First-principles data

When an isolated pair of neutral O and Ir atoms (lowest electronic state found, spin-unrestricted) is calculated with scalar-relativistic r2SCAN, the excess of α over β electrons at an interatomic distance of 0.5 Å is 3, the excess of α over β electrons at an interatomic distance of 0.6 Å is 3, the excess of α over β electrons at an interatomic distance of 0.7 Å is 1, the excess of α over β electrons at an interatomic distance of 0.8 Å is 1, the excess of α over β electrons at an interatomic distance of 0.9 Å is 1 and the excess of α over β electrons at an interatomic distance of 1 Å is 1.

When the bond scission of adsorbed CHCHCC(C)O that gives CCHCC(C)O* and H* on iridium (211) is calculated with r2SCAN+rVV10//rev-vdW-DF2 (remark: the same calculation in rev-vdW-DF2 missed its lab check), the activation energy from the adsorbed reactant is 0.81 eV.

We ran r2SCAN ΔSCF on HSE06 geometries on an O atom (bonded to 2 Hf at 2.10 to 2.33 Å and 2 Zr at 2.11 to 2.23 Å; 2.1 Å from the defect's centre; 3.0 Å into the orthorhombic Hf0.5Zr0.5O2 from the interface) at interstitial H (charge -1; 3.4 Å into the orthorhombic Hf0.5Zr0.5O2 from the interface) in a stack of o-Hf₀.₅Zr₀.₅O₂(100) on a-SiO₂ (remark: atoms' shifts narrowly missed their lab check; one small model of the interface; the alloy is an ordered stand-in) and found that its core-level O 1s binding-energy shift (relative to the mean line inside the orthorhombic Hf0.5Zr0.5O2 without the defect) is -0.19 eV.

We ran harmonic transition-state theory on rev-vdW-DF2 on the reaction Al(iPr-amd)Cl* → AlCl* + iPr-amd* on Al/Co-terminated CoAl(110) (iPr-amd: N,N'-diisopropylacetamidinate) (remark: this method missed its lab check on barriers) and found that its log10 of the reverse rate coefficient in s⁻¹ per surface site at 300 °C, for unit coverages of the reacting species is 9.0.

When F on O's site in β-Ga2O3 [C2/m] (threefold (two octahedral Ga neighbors) O site, charge +1, no free-carrier scattering, 1e20 defects/cm³, averaged over directions) is calculated with HSE06 (partly with r2SCAN force constants) + T-matrix and Boltzmann transport (remark: the same calculation in r2SCAN missed its lab check on dopants that give free carriers; the defect's scattering is probably a little low), the κ_ph at 300 K for a 20 nm phonon-boundary scattering length is 5.32 W/m·K, the κ_ph at 300 K for a 100 nm phonon-boundary scattering length is 8.46 W/m·K and the κ_ph at 300 K for a 1000 nm phonon-boundary scattering length is 12.7 W/m·K.

When a Ga atom (neighbours O at 1.84, 1.85 and 1.94 Å; H at 1.58 Å; nearest metal Ga at 3.02 Å; 1.58 Å from the defect) at an O vacancy holding one H (charge -1; as H on metal; the missing O was bonded to 2 Ga and 1 Zn; nearest metals Ga at 1.8 Å, Zn at 2.0 Å, Ga at 2.8 Å, Zn at 3.1 Å and Zn at 3.6 Å) in low-density amorphous InGaZnO₄ (5.24 g/cm³) is calculated with r²SCAN (remark: such values missed their lab check; a learned potential made the glass; it may ionize in a larger cell; metals trap two of the electrons, and in HSE06 such forms are almost never as stable as charge +1; the sign means little, as η is near 1), the C_Q(⁷¹Ga) is 18.6 MHz and the EFG tensor asymmetry is 0.99.

When the etch step (*N)3SiF + HF(g) + H2O(g) → (*N)2SiF2 + *NH + H2O(g) (HF breaking the Si-N back bond, with H2O as the proton's relay) on a-Si₃N₄ surface model with 4.3 NH₂ sites and 4.3 NH sites per nm² (cleavage of the 1.74 Å bond of the Si initially coordinated by F at 1.61 Å and N at 1.74, 1.74 and 1.75 Å, cell area 1.16 nm²) is calculated with r2SCAN+rVV10 (remark: its edge-sharing tetrahedra may be unusually reactive; one patch of a glass that a learned potential made; one site of one small amorphous model; the surface is metastable, as it has a lower form), the highest occupied energy level of the slab relative to vacuum after the reaction step and removal of any gaseous product is -4.90 eV, the lowest unoccupied energy level of the slab relative to vacuum after the reaction step and removal of any gaseous product is -0.88 eV and the outward surface dipole change per cell from before to after the step, with any gas-phase product removed is -0.14 e Å.

When B-substituted wurtzite AlN (4.17% cation-site substitution) ((0001) thin film, in-plane biaxial strain 0%, one Al₄₆B₂N₄₈ quasirandom supercell, homogeneous ferroelectric switching along the path through the planar h-BN-like configuration) is calculated with r²SCAN (remark: the same calculation in r2SCAN+rVV10 missed its lab check; real films switch at far lower fields), the intrinsic coercive field from max. dE/dP along the path, forward switching is 37.5 MV/cm and the backward-switching intrinsic E_c, from the steepest gradient of the energy–polarization path is 37.5 MV/cm.

When a freestanding (10-10)-oriented film of wurtzite ZnO (P63mc, 6 cation layers thick) (2×1 slab model with a 34 Å² cross section, 2 H₂O added to each of its two faces) is calculated with r2SCAN+rVV10 (remark: not checked against measurements; sensitive to the arrangement of H), the magnitude of the vacuum-level step across the film is 0.00 eV and the Δ(E_vac − E_VBM) relative to the bare film (bulk VBM, mean of the two faces) is -0.49 eV.

We ran HSE06-D3(BJ)//r2SCAN+rVV10 with a ωB97M-V cluster correction on the etch step (*O)SiF3 + H2(g) → *OH + SiHF3(g) (H2 breaking the last Si-O back bond; once the site has reacted with 2 HF) on amorphous SiO2 with 4.1 OH per nm² (at the Si that starts bonded to F at 1.56, F at 1.57, F at 1.57 and O at 1.60 Å, whose 1.60 Å bond breaks, 1.45 nm² cell) (remark: not checked against measurements; one patch of a glass that a learned potential made; one site of one small amorphous model; the surface is metastable, as it has a lower form) and found that its pre-reaction adsorption energy (negative = favorable) is -0.09 eV, its energy of the separated products relative to the separated reactants is 1.27 eV and its reaction energy ΔE_r (free reactants to adsorbed products, desorption excluded) is 0.81 eV.

When Mg on Al's site next to a vacancy of Al in θ-Al2O3 [C2/m] (in the lowest form on its migration path) is calculated with HSE (remark: a rival form or path lies close; the pair may not be bound; not checked against measurements), the lowest principal value of the defect elastic dipole, q = -4, Fermi energy at the valence-band maximum (expansion positive) is -7.1 eV, the P_2 (principal elastic dipole components ordered P_1 ≤ P_2 ≤ P_3, positive = expansive), q = -4, E_F = E_VBM is 8.1 eV and the P_1 in the -4 charge state for E_F = E_v (elastic dipole principal values ordered P_1 ≥ P_2 ≥ P_3, positive for dilatation of the crystal) is 19.6 eV.

When an In atom (bonded to 6 O; 3.65 Å from the defect) at an O vacancy holding one H (charge -1; as H on metal; the missing O was bonded to 2 In and 2 Ga; nearest metals Ga at 1.8 Å, Ga at 2.2 Å, In at 2.3 Å, In at 2.3 Å and Ga at 3.4 Å) in amorphous phase of In-Ga-Zn-O with 4:1:1 cation stoichiometry is calculated with LAK on r2SCAN geometries (remark: such values missed their lab check, which had only other elements; a learned potential made the glass; the structure isn't a minimum in HSE06; it may ionize in a larger cell; metals trap two of the electrons, and in HSE06 such forms are almost never as stable as charge +1; the sign means little, as η is near 1), the QCC C_Q for In-115 is 197 MHz.

When S on Al's site at the top of the slip by 1/6[11-2] on (111) in Al [Fm-3m] is calculated with PBEsol on r2SCAN geometries (remark: not checked against measurements; a lower structure may be missing), the ΔE_seg (site adjacent to the fault plane, nearest position, negative = segregation favored) is -0.238 eV.

We ran r2SCAN-D4//ωB97X-D3(BJ) on gaseous SnMe3 (name: trimethyltin) (remark: not checked against measurements) and found that its vertical ionization energy is 7.24 eV, its adiabatic ionization potential is 6.40 eV, its electron affinity at the fixed neutral geometry is 0.81 eV, its adiabatic electron affinity is 1.51 eV and its anion vertical electron detachment energy (VEDE) is 1.86 eV.

We ran r²SCAN on one N atom replacing one O atom in amorphous In-Zn oxide (In:Zn atomic ratio 2:1) (O site with O–In bonds of 2.09, 2.09 and 2.12 Å before defect formation, ε_F at the CBM, μ = ½E(N₂) and ½E(O₂)) (remark: a learned potential made the glass; not checked against measurements, and a related check on crystals missed; one site in one model; includes a lasting rearrangement of the glass) and found that its formation energy of the defect in the -1 charge state is 4.75 eV.

We ran r2SCAN+rVV10 on a freestanding (10-10)-oriented film of wurtzite AlN (P63mc, 6 cation layers thick) (2×1 slab model with a 31 Å² cross section, 1 H₂O added to each of its two faces) (remark: this method missed its lab check) and found that its specific surface energy (mean of both faces, relative to the crystal and free H2O at 0 K) is 0.58 J/m^2 and its ΔE_ads per H₂O vs. the bare slab (exothermic if negative) is -3.967 eV.

We ran PBEsol ΔSCF on r2SCAN+rVV10 geometries on a C atom (in C6H7; bonded to 3 C, and to Ru of the surface) of reacted Pt(MeCp)Me3 (split into C2H6Pt (on Ru), C6H7 (on Ru) and CH3 (on Ru)) on bare Ru(0001) surface (coverage = 0.99/nm2) (remark: its lab check passed, but had no case like this; other products may be lower) and found that its E_B(C 1s) (E_F = 0, calibrated to one experimental line) is 284.33 eV.

We ran ωB97X-D3(BJ) on an intermediate minimum on the potential energy surface for the gas-phase ligand exchange MoO₂F₂ + AlH₃ → MoH(O)₂F + AlH₂F (singlet, whose only reacting bonds are the old Mo-F and the new Mo-H, off the path) and found that its relative entropy at 298 K and 1 bar (vs. separated reactants) is -150.6 J/(mol K), its bond length d_Mo–Al of the additional bond between the two reacting species is 2.69 Å, its MBO(Mo–Al) for the additional bond between reactants 1 and 2 is 0.13, its O···Al separation in the shorter of the additional bonds joining the reactants is 1.89 Å, its O–Al Mayer bond order (shorter extra bond linking the reactants) is 0.64 and its oxygen–aluminum interatomic distance (longer additional reactant–reactant bond) is 1.98 Å.

We ran ωB97M-V/SMD//B3LYP-D4 with 12 explicit outer waters on the aqueous protolytic equilibrium [TiF(OH)(H₂O)₄]²⁺ ⇄ [TiOF(H₂O)₄]⁺ + H⁺ (remark: this method missed its lab check; the method's mean absolute error on like measurements is 1.6 log units; a structure keeps a stray imaginary mode) and found that its negative base-10 logarithm of the acid dissociation constant at 25 °C is 0.2 and its Δ_rG° at 25 °C is 1.3 kJ mol⁻¹.

When a C atom (in C2H5; bonded to 2 H and C, and to 2 Ru of the surface; one of 2 alike) of reacted GaEt3 (split into C2H5Ga (on Al and Ru) and 2 × C2H5 (on Ru)) on bare RuAl(110) (coverage 1.00 per nm²) is calculated with r2SCAN ΔSCF on r2SCAN+rVV10 geometries (remark: not checked against measurements; other products may be lower), the core-level C 1s binding-energy shift (relative to C bonded to 2 H, C and Ga in gaseous GaEt3, after adding the adsorbate-free surface's work function) is 0.04 eV, the initial-state part of the C 1s shift (relative to C bonded to 2 H, C and Ga in gaseous GaEt3, after adding the adsorbate-free surface's work function) is 2.95 eV and the final-state (screening) part of the C 1s shift (relative to C bonded to 2 H, C and Ga in gaseous GaEt3, after adding the adsorbate-free surface's work function) is -2.91 eV.

When the first transition state in the aqueous cleavage of the Si-O bond of Si(OH)2-O in the ring Si(OH)2O(Si(OH)2O)3 (a cluster model of SiO2) by HF with H3O⁺ (3 further explicit waters, etchant at 1 mol/L, its parts already together, associative path; at this point: Si-F forms and H transfer) is calculated with B3LYP-D4/C-PCM, the silicon–oxygen separation along the bond to the leaving group is 1.634 Å, the magnitude of the imaginary vibrational frequency is 187 cm^-1, the d(Si–F) of the forming bond is 2.143 Å and the angle between the incoming and leaving groups at the reaction center is 85 °.

When C on O's site near the interface of amorphous Al2O3 on amorphous InGaZnO4 (2.8 Å into the amorphous InGaZnO4 from interface 1) is calculated with r²SCAN (remark: one site in one model; shallow levels aren't counted; includes a wider rearrangement of the stack), the stable charge state q for any E_F in the a-InGaZnO₄ gap is 4 e.

When the gas-phase ion-pair formation e⁻ + OsOCl3 → OsCl3⁺ + O⁻ + e⁻ is calculated with ωB97M-V//ωB97X-D3(BJ) (remark: not checked against measurements), the minimum energy thermochemically required for the reaction at 0 K is 12.37 eV.

When the gas-phase protolysis Ru(C2H5)Cp(CO)2 + HCl → RuCpCl(CO)2 + C2H6 is calculated with transition-state theory with Eckart tunneling on PBE0-D3(BJ)//ωB97X-D3(BJ) (remark: the same calculation in ωB97M-V missed its lab check on rates; one step's saddle wasn't found in DFT), the log10 rate constant (cm3 molecule-1 s-1, 100 °C, high-P limit) is -23.8, the log10 rate constant (cm3 molecule-1 s-1, 200 °C, high-P limit) is -21.7, the log10 rate constant (cm3 molecule-1 s-1, 300 °C, high-P limit) is -20.2 and the log10 rate constant (cm3 molecule-1 s-1, 400 °C, high-P limit) is -19.2.